Calculated properties

With rigid-ion Morse (force field), we obtain for ordered Mg0.5Zn0.5O (space group Cm, No. 8) (Cm order with 50% unlike pairs) an E_rel (reference: Cm ordering, 56% unlike pairs) of 0.289 meV per atom.
With r2SCAN meta-GGA, we obtain for GaAlSb2 (space group Cm) (Cm order with 39% unlike pairs) an E_rel (reference: Cm ordering, 56% unlike pairs) of -0.829 meV per atom.